Task: estimate the DFT (r2SCAN) result for a sheet of NbS2.
Answer: work function 5.43 eV

Task: estimate the DFT (r2SCAN) result for an isolated sheet of CdFeBr₄ (on the lattice of MnFeBr4).
Answer: work function 5.09 eV

Q: What does DFT (PBE) give for a sheet of HfMoS4?
A: The work function is 5.55 eV.

Task: estimate the DFT (PBEsol) result for an isolated sheet of ReTe₂ (rhenium ditelluride).
Answer: work function 3.85 eV

Q: What does DFT (PBEsol) give for an isolated sheet of VSn₂S₆ (remark: doubtful)?
A: The work function is 5.90 eV.

Task: estimate the DFT (r2SCAN) result for an isolated sheet of TaTe₂ (tantalum ditelluride).
Answer: work function 4.48 eV

Task: estimate the DFT (LDA) result for a sheet of TaIrTe4.
Answer: work function 4.65 eV

Q: What does hybrid DFT (HSE06) give for an isolated sheet of Ga₂SeTe₂ (remark: doubtful: this k-mesh is coarse for a metal)?
A: The work function is 5.36 eV.

Task: estimate the DFT (r2SCAN) result for an isolated sheet of HfSnSe₄.
Answer: work function 6.05 eV

Q: What does WC+SOC give for an isolated sheet of TiSnSSe₃ (+3% uniaxial strain along a shortest lattice vector, other dimensions held)?
A: The work function is 5.95 eV.

Task: estimate the DFT (PBE) result for an isolated sheet of VZrSe₄.
Answer: work function 5.43 eV

Q: What does DFT (PBE) give for an isolated sheet of WMoTe₂S₂?
A: The work function is 4.82 eV.

Q: What does DFT (r2SCAN) give for an isolated sheet of GaSbSe₃?
A: The work function is 3.98 eV.

Task: estimate the DFT (r2SCAN) result for an isolated sheet of NbWS₄.
Answer: work function 6.04 eV

Q: What does vdW-DF-cx give for an isolated sheet of VSnTe₄?
A: The work function is 4.96 eV.

Q: What does DFT (PBE) give for an isolated sheet of TaWS₄ (+3% biaxial strain in its plane)?
A: The work function is 5.93 eV.

Q: What does DFT (PBEsol) give for an isolated sheet of Mo₂ReS₅Se (+1% uniaxial strain along a shortest lattice vector) (remark: doubtful)?
A: The work function is 4.36 eV.

Q: What does RPBE give for an isolated sheet of PbSTe (remark: doubtful)?
A: The work function is 5.30 eV.

Q: What does DFT (PBEsol) give for a sheet of VNbTe4?
A: The work function is 5.02 eV.

Task: estimate the DFT (PBEsol) result for a sheet of AlGa2Sb3Te9 (remark: doubtful).
Answer: work function 4.97 eV

Q: What does DFT (PBE) give for a sheet of TaS2 (+1% biaxial strain in its plane)?
A: The work function is 5.95 eV.

Q: What does DFT (LDA) give for a sheet of ZrTe2?
A: The work function is 5.12 eV.

Q: What does DFT (LDA) give for a sheet of TiSe2 (on the lattice of TiS2)?
A: The work function is 5.66 eV.

Task: estimate the DFT (LDA) result for a sheet of NbMoTe4 (+4% biaxial strain in its plane).
Answer: work function 5.36 eV